Formula	Space group	Theory	Mean Bader charge (Ca) [e]	Mean Bader charge (Mn) [e]	Mean Bader charge (Pu) [e]	Mean Bader charge (O) [e]
CaMn₂PuO₆	Cm, #8	r2SCAN+U	1.61	1.86	2.32	-1.27